Computed values

O4SeTa2 in I41/amd, NM calculation
functional: r²SCAN+rVV10
calculated Eg (direct): 1.73 eV

O6RhSc3 in Ia-3
functional: HSE06
calculated Eg (direct): 3.13 eV
calculated band-gap energy (incl. SOC): 3.07 eV